CaLa2PdIn3Ge2 (Amm2) by r2SCAN => 5d-projected electron count per La site in the occupied bands 2.2, La 5d-band center vs. EF (occupied states) -2.43 eV, 4f-projected electron count per La site in the occupied bands 0.2, La 4f-band center vs. EF (occupied states) -1.74 eV, 4d-projected electron count per Pd site in the occupied bands 9.3, Pd 4d-band center vs. EF (occupied states) -3.34 eV
monoclinic Mn3RhAs4 (P2/m) by r2SCAN => 3d-projected electron count per Mn site in the occupied bands 5.5, Mn 3d-band center vs. EF (occupied states) -3.57 eV, 4d-projected electron count per Rh site in the occupied bands 8.3, Rh 4d-band center vs. EF (occupied states) -3.17 eV, 4s-projected electron count per As site in the occupied bands 1.7, As 4s-band center vs. EF (occupied states) -11.60 eV
monoclinic Y4Sb2PS (P2/m) by r²SCAN+rVV10 => 4d-projected electron count per Y site in the occupied bands 2.0, 5s-projected electron count per Sb site in the occupied bands 1.5, Sb 5s-band center vs. EF (occupied states) -9.57 eV, 5p-projected electron count per Sb site in the occupied bands 3.9, Sb 5p-band center vs. EF (occupied states) -2.65 eV, 3p-projected electron count per P site in the occupied bands 4.0
orthorhombic Sc4NS2 (Cmmm) by r2SCAN => 3d-projected electron count per Sc site in the occupied bands 1.8, Sc 3d-band center vs. EF (occupied states) -2.62 eV, 2p-projected electron count per N site in the occupied bands 4.2, N 2p-band center vs. EF (occupied states) -4.29 eV, 3p-projected electron count per S site in the occupied bands 4.7, S 3p-band center vs. EF (occupied states) -5.64 eV
rhombohedral NaMg4Bi3 (R-3m) by r²SCAN+rVV10 => 6s-projected electron count per Bi site in the occupied bands 1.8, normalized first moment of the occupied Bi 6s projected density of states about the VBM -10.60 eV, 6p-projected electron count per Bi site in the occupied bands 4.8, normalized first moment of the occupied Bi 6p projected density of states about the VBM -2.05 eV
tetragonal KVNiAs2 (I-4m2) by r2SCAN => 3p-projected electron count per K site in the occupied bands 6.0, normalized first moment of the occupied K 3p projected density of states about the VBM -14.71 eV, 3d-projected electron count per V site in the occupied bands 3.9, normalized first moment of the occupied V 3d projected density of states about the VBM -1.99 eV, 3d-projected electron count per Ni site in the occupied bands 8.9, normalized first moment of the occupied Ni 3d projected density of states about the VBM -1.79 eV
tetragonal NdNi2Sb2 (I4/mmm) by r2SCAN => 5d-projected electron count per Nd site in the occupied bands 2.4, Nd 5d-band center vs. EF (occupied states) -2.60 eV, 3d-projected electron count per Ni site in the occupied bands 9.0, Ni 3d-band center vs. EF (occupied states) -1.97 eV, 5s-projected electron count per Sb site in the occupied bands 1.6, Sb 5s-band center vs. EF (occupied states) -10.56 eV
orthorhombic CeNiGe2 (Cmcm) by r2SCAN => 5d-projected electron count per Ce site in the occupied bands 2.3, Ce 5d-band center vs. EF (occupied states) -2.79 eV, 4f-projected electron count per Ce site in the occupied bands 1.1, Ce 4f-band center vs. EF (occupied states) -0.45 eV, 3d-projected electron count per Ni site in the occupied bands 8.9, Ni 3d-band center vs. EF (occupied states) -2.28 eV
tetragonal Zr2AgGa2 (P4/mbm) by r2SCAN => 4p-projected electron count per Ga site in the occupied bands 2.5, Ga 4p-band center vs. EF (occupied states) -2.83 eV
orthorhombic AgGa4 (Imma) by r2SCAN => 4d-projected electron count per Ag site in the occupied bands 9.7, Ag 4d-band center vs. EF (occupied states) -5.49 eV, 4s-projected electron count per Ga site in the occupied bands 1.2, Ga 4s-band center vs. EF (occupied states) -5.75 eV, 4p-projected electron count per Ga site in the occupied bands 2.0, Ga 4p-band center vs. EF (occupied states) -4.21 eV
orthorhombic Sr3GeTe4 (Pmn2_1) by r²SCAN+rVV10 => 4s-projected electron count per Ge site in the occupied bands 1.9, normalized first moment of the occupied Ge 4s projected density of states about the VBM -6.66 eV, 4p-projected electron count per Ge site in the occupied bands 2.1, 5s-projected electron count per Te site in the occupied bands 1.8, normalized first moment of the occupied Te 5s projected density of states about the VBM -10.00 eV, 5p-projected electron count per Te site in the occupied bands 5.1
cubic LiTl2ScF6 (Fm-3m) by r2SCAN => 6s-projected electron count per Tl site in the occupied bands 1.9, normalized first moment of the occupied Tl 6s projected density of states about the VBM -1.69 eV, 6p-projected electron count per Tl site in the occupied bands 0.4, normalized first moment of the occupied Tl 6p projected density of states about the VBM -3.24 eV, 3d-projected electron count per Sc site in the occupied bands 1.0, normalized first moment of the occupied Sc 3d projected density of states about the VBM -3.66 eV
triclinic C18H8N4Se2Te2 (P-1) by r²SCAN+rVV10 => 5s-projected electron count per Te site in the occupied bands 1.7, Te 5s-band center vs. EF (occupied states) -11.17 eV, 5p-projected electron count per Te site in the occupied bands 3.4, Te 5p-band center vs. EF (occupied states) -3.69 eV, 4p-projected electron count per Se site in the occupied bands 3.7, Se 4p-band center vs. EF (occupied states) -4.35 eV
monoclinic TlPb2LaBr8 (P2/m) by r²SCAN+rVV10 => 6s-projected electron count per Tl site in the occupied bands 2.0, normalized first moment of the occupied Tl 6s projected density of states about the VBM -3.27 eV, 6p-projected electron count per Tl site in the occupied bands 0.8, 6s-projected electron count per Pb site in the occupied bands 2.0, normalized first moment of the occupied Pb 6s projected density of states about the VBM -6.75 eV, 6p-projected electron count per Pb site in the occupied bands 1.3
HfNbSn (P4/nmm) by r2SCAN => 5d-projected electron count per Hf site in the occupied bands 3.1, Hf 5d-band center vs. EF (occupied states) -1.93 eV, 4d-projected electron count per Nb site in the occupied bands 4.3, Nb 4d-band center vs. EF (occupied states) -2.00 eV, 5s-projected electron count per Sn site in the occupied bands 1.2, Sn 5s-band center vs. EF (occupied states) -8.38 eV
tetragonal Ir3Zn5 (I4/mmm) by r2SCAN => 5d-projected electron count per Ir site in the occupied bands 8.5, Ir 5d-band center vs. EF (occupied states) -2.57 eV, 3d-projected electron count per Zn site in the occupied bands 10, Zn 3d-band center vs. EF (occupied states) -7.43 eV
orthorhombic Au5Zn4 (Immm) by r2SCAN => 5d-projected electron count per Au site in the occupied bands 9.8, Au 5d-band center vs. EF (occupied states) -4.94 eV, 3d-projected electron count per Zn site in the occupied bands 10, Zn 3d-band center vs. EF (occupied states) -7.90 eV
rhombohedral BiCuF6 (R-3) by r²SCAN+U => 2p-projected electron count per F site in the occupied bands 5.6, normalized first moment of the occupied F 2p projected density of states about the VBM -2.84 eV
orthorhombic GdFeON (Pca2_1) by r2SCAN => 2p-projected electron count per O site in the occupied bands 4.8, normalized first moment of the occupied O 2p projected density of states about the VBM -3.87 eV, 2p-projected electron count per N site in the occupied bands 4.3, normalized first moment of the occupied N 2p projected density of states about the VBM -3.67 eV
NiB2O4 (C2/c) by r²SCAN+U => 3d-projected electron count per Ni site in the occupied bands 8.2, normalized first moment of the occupied Ni 3d projected density of states about the VBM -2.49 eV, 2p-projected electron count per B site in the occupied bands 1.0, normalized first moment of the occupied B 2p projected density of states about the VBM -5.78 eV, 2p-projected electron count per O site in the occupied bands 5.0, normalized first moment of the occupied O 2p projected density of states about the VBM -3.77 eV
Bi2Cu5B4O14 (P-1) by r2SCAN => 2p-projected electron count per B site in the occupied bands 1.1, normalized first moment of the occupied B 2p projected density of states about the VBM -5.78 eV, 2p-projected electron count per O site in the occupied bands 5.0, normalized first moment of the occupied O 2p projected density of states about the VBM -4.05 eV
tetragonal Pd9GaSn2 (P4/mmm) by r2SCAN => 5s-projected electron count per Sn site in the occupied bands 1.4, Sn 5s-band center vs. EF (occupied states) -7.51 eV, 5p-projected electron count per Sn site in the occupied bands 2.4, Sn 5p-band center vs. EF (occupied states) -4.17 eV
MnPt6Sb (P4/mmm) by r2SCAN => 5p-projected electron count per Sb site in the occupied bands 3.0, Sb 5p-band center vs. EF (occupied states) -5.83 eV
rhombohedral BiInSe2 (R-3m) by r²SCAN+rVV10 => 4p-projected electron count per Se site in the occupied bands 4.5, Se 4p-band center vs. EF (occupied states) -3.49 eV
NaCuScCl5 (C2/c) by r2SCAN => 3d-projected electron count per Cu site in the occupied bands 9.8, normalized first moment of the occupied Cu 3d projected density of states about the VBM -0.51 eV, 3d-projected electron count per Sc site in the occupied bands 1.5, 3p-projected electron count per Cl site in the occupied bands 5.6, normalized first moment of the occupied Cl 3p projected density of states about the VBM -3.90 eV
cubic Bi4Ir6O19 (I23) by r2SCAN => 2p-projected electron count per O site in the occupied bands 4.9, O 2p-band center vs. EF (occupied states) -4.56 eV
hexagonal ZrRu3B2 (P6/mmm) by r2SCAN => 4d-projected electron count per Zr site in the occupied bands 2.8, Zr 4d-band center vs. EF (occupied states) -2.17 eV, 4d-projected electron count per Ru site in the occupied bands 7.2, Ru 4d-band center vs. EF (occupied states) -2.89 eV, 2p-projected electron count per B site in the occupied bands 2.4, B 2p-band center vs. EF (occupied states) -4.15 eV
hexagonal YAgZn (P6_3/mmc) by r2SCAN => 4d-projected electron count per Y site in the occupied bands 2.3, Y 4d-band center vs. EF (occupied states) -1.97 eV, 4d-projected electron count per Ag site in the occupied bands 9.8, Ag 4d-band center vs. EF (occupied states) -5.20 eV, 3d-projected electron count per Zn site in the occupied bands 10, Zn 3d-band center vs. EF (occupied states) -7.31 eV
rhombohedral Yb3BiRu4O14 (R-3m) by r2SCAN => 5d-projected electron count per Yb site in the occupied bands 1.0, Yb 5d-band center vs. EF (occupied states) -4.90 eV, 4f-projected electron count per Yb site in the occupied bands 13.3, Yb 4f-band center vs. EF (occupied states) -1.82 eV, 6s-projected electron count per Bi site in the occupied bands 1.7, Bi 6s-band center vs. EF (occupied states) -9.00 eV
triclinic NaAsTeO5 (P-1) by r2SCAN => 5p-projected electron count per Te site in the occupied bands 1.8, normalized first moment of the occupied Te 5p projected density of states about the VBM -4.53 eV, 2p-projected electron count per O site in the occupied bands 5.0, normalized first moment of the occupied O 2p projected density of states about the VBM -2.72 eV
orthorhombic RbK2InSb2 (Ibam) by r²SCAN+rVV10 => 5p-projected electron count per In site in the occupied bands 2.0, 5s-projected electron count per Sb site in the occupied bands 1.7, normalized first moment of the occupied Sb 5s projected density of states about the VBM -8.04 eV, 5p-projected electron count per Sb site in the occupied bands 4.2, normalized first moment of the occupied Sb 5p projected density of states about the VBM -1.00 eV
K3Cu3Th2S7 (Cmcm) by r2SCAN => 3p-projected electron count per K site in the occupied bands 6.0, normalized first moment of the occupied K 3p projected density of states about the VBM -14.14 eV, 3d-projected electron count per Cu site in the occupied bands 9.7, normalized first moment of the occupied Cu 3d projected density of states about the VBM -1.88 eV, 6d-projected electron count per Th site in the occupied bands 2.3, 5f-projected electron count per Th site in the occupied bands 0.7